Simulation summary

| compound | space group | system | functional | mean distance to the nearest neighbour [Å] | distance between the film's outermost nuclei [Å] | shortest distance between two atoms [Å] |
|---|---|---|---|---|---|---|
| tetragonal Mg-Sn compound Mg7Sn(100) surface | I4/mmm | film thickness 4.5 Å | r2SCAN | 3.040 | 2.927 | 3.002 |